Simulation summary

Bi2Sc2S3Te3 in Cm, No. 8 by PBE+D3(BJ) → mean Sc NN distance 2.558 Å